DFT results

Formula & Symmetry & System & Theory & Remark & Result & lab value \\
\hline
RbK2ReO4 & I-4 & at 15 GPa & DFT-r2SCAN & - & cell parameter a 6.080 Å; unit cell dimension c 6.470 Å; calculated density 5.747 g/cm3; ⟨d$_{NN}$⟩ 2.093 Å; d$_{min}$(K–first shell) 2.513 Å; d$_{max}$ from K to its first coordination shell 2.556 Å & - \\
BaSr$_3$SbBr$_5$ & Imm2, No. 44 & -1.6% (010) biaxial strain & BEEF-vdW & - & calculated electronic band gap 1.43 eV & - \\
MgIr$_2$Sn$_2$ & P$\bar{3}$m1, No. 164 & - & HISS & - & lowest optical-branch frequency at the BZ center (negative for an imaginary mode) 86.91 cm-1 & - \\
In$_2$Ga$_2$AlP$_5$ & Imm2, No. 44 & - & evGW0@r2SCAN & - & calculated direct band gap 2.410 eV & - \\
YPt$_2$Au$_3$ & Imm2, No. 44 & - & r2SCAN+SOC & - & density of electronic states g(E) within roughly 0.2 eV on either side of the Fermi level 0.263 states/eV per atom & - \\
CoPt2Cu3 & Cmcm & - & DFT-HSE06 & - & density of electronic states g(E) within roughly 0.4 eV on either side of the Fermi level 0.335 states/eV per atom; spin polarization near the Fermi level -5.74 %; max. atomic spin moment m$_s$ 2.400 μ_B & - \\
BaSrGe$_4$As$_4$ & P2/m, No. 10 & - & r2SCAN+rVV10 & - & calculated electronic band gap 0.00 eV & - \\
Co$_3$Ga$_2$B$_2$ & Cmmm, No. 65 & - & r2SCAN+rVV10 & - & density of electronic states g(E) within roughly 0.2 eV on either side of the Fermi level 0.613 states/eV per atom & - \\
Sc$_2$AlP & Cmcm, No. 63 & - & DFT-PBEsol & - & compression modulus 85 GPa & - \\
NaAsTe$_2$ & R3m, No. 160 & - & DFT-r2SCAN & - & cell parameter a 4.181 Å; unit cell dimension c 23.01 Å; calculated density 5.049 g/cm3; ⟨d$_{NN}$⟩ 3.000 Å & - \\
CdAlSbS & R3m & - & DFT-PBEsol & - & c$_{33}$ 100.7 GPa; c$_{44}$ 19.76 GPa; ν$_H$ 0.312; polycrystalline longitudinal sound velocity 4.363 km s⁻¹; polycrystalline transverse sound velocity 2.280 km s⁻¹; elastic Debye temperature θ$_D$ 253.3 K & - \\
V2NbCN2 & Imm2 & - & DFT-PBEsol & - & density of electronic states g(E) within roughly 0.4 eV on either side of the Fermi level 0.312 states/eV per atom; G$_{Hill}$ 154.7 GPa; modulus of elasticity (Hill average) 394.3 GPa; ν$_H$ 0.274; polycrystalline longitudinal sound velocity 8.800 km s⁻¹; polycrystalline transverse sound velocity 4.909 km s⁻¹ & - \\
Ga2Te5 & Cmc21 & - & r2SCAN+D3(BJ) & - & calculated density 5.690 g/cm3; ⟨d$_{NN}$⟩ 2.664 Å; cell parameter a 4.167 Å; b-axis length 16.09 Å; unit cell dimension c 13.54 Å; average of the 4 shortest interatomic distances from the Ga site 2.655 Å & Ga2Te5 (tetragonal, I4/m): density = 5.85 g/cm³ (single crystal, directly measured density) \\
TiMnAl2 & P4/mmm & - & DFT-HSE06 & - & calculated electronic band gap 0.00 eV & - \\
IrWO$_4$ & I4$_1$md, No. 109 & - & TM & doubtful & heat of formation -1.31 eV/atom & - \\
B19 TiPd & Pmma & - & HSE12 & - & lowest optical-branch frequency at the BZ center (negative for an imaginary mode) 81.46 cm-1 & - \\